* orthorhombic ZrSnTe₁₀ (Amm2): MS-B86bl density of states within about 0.4 eV of the Fermi level 0.373 states/eV per atom
* CrRu2Rh6 (C2/m), +1.2% biaxial strain in the (001) plane: r²SCAN+rVV10 density of states within about 0.2 eV of the Fermi level 1.071 states/eV per atom, energy relative to the unstrained cell 7.060 meV/atom, mean in-plane stress, positive in tension 6.794 GPa
* monoclinic YScAl₄N₆ (Pm), under uniaxial strain of +1.2% in the [001] direction: DFT-PBEsol mean electron mass 0.33 electron masses
* Lu2TeS (P63/mmc): SCAN+rVV10 volume 22.3 Å³ per atom
* tetragonal Ti₄Mn₃Pd (P4/mmm), under uniaxial strain of -0.8% in the [110] direction: DFT-r2SCAN (remark: doubtful) lattice constant a 4.289 Å, lattice constant c 6.095 Å, density 6.854 g/cm³, mean distance to the nearest neighbour 2.607 Å, mean transverse strain 0.178 %
* cubic Mn₃FeCo₁₂ (Im3̄m), at the lattice parameters of Mn₃FeIr₁₂: DFT-PBEsol calculated band gap 0.00 eV
* trigonal In₂Al₂STe₃ (P3m1): HSE06+D3 lattice constant a 4.085 Å, lattice constant c 17.50 Å, density 4.587 g/cm³, mean distance to the nearest neighbour 2.647 Å, shortest distance from S to its first shell of neighbours 2.574 Å, longest distance from S to its first shell of neighbours 2.574 Å
* tetragonal Ba₂PtHgN (P4/mmm): DFT-PBEsol energy of formation -0.64 eV per atom